[PBE] FeNi in R-3m, +1.6% biaxial strain in the (0001) plane: unit-cell parameter a = 2.556 angstrom, cell parameter along the c axis = 12.29 angstrom, D_calc = 8.207 g/cm^3, mean NN distance = 2.524 angstrom, shortest bond length from Fe to its first coordination sphere = 2.524 angstrom, longest Fe–neighbour distance in the first coordination sphere = 2.556 angstrom; vs measured: unstrained FeNi (tetrataenite, P4/mmm): density = 8.28 g/cm³
[PBE+D3(BJ)] TaTiTe4 in P-3m1, -3% uniaxial strain along [11-20]: unit-cell parameter a = 3.655 angstrom, cell parameter along the c axis = 13.09 angstrom, D_calc = 8.264 g/cm^3, mean NN distance = 2.753 angstrom, shortest bond length from Te to its first coordination sphere = 2.727 angstrom, longest Te–neighbour distance in the first coordination sphere = 2.791 angstrom
[PBEsol] PdAu4Ag in P-6m2, at 3 GPa: unit-cell parameter a = 4.587 angstrom, cell parameter along the c axis = 5.494 angstrom, D_calc = 16.62 g/cm^3, mean NN distance = 2.677 angstrom, shortest bond length from Pd to its first coordination sphere = 2.648 angstrom, longest Pd–neighbour distance in the first coordination sphere = 2.980 angstrom
[rev-vdW-DF2] GeBi2Sb2Te7 in P-3m1: unit-cell parameter a = 4.346 angstrom, cell parameter along the c axis = 23.82 angstrom, D_calc = 6.935 g/cm^3, mean NN distance = 3.060 angstrom, shortest bond length from Sb to its first coordination sphere = 3.031 angstrom, longest Sb–neighbour distance in the first coordination sphere = 3.199 angstrom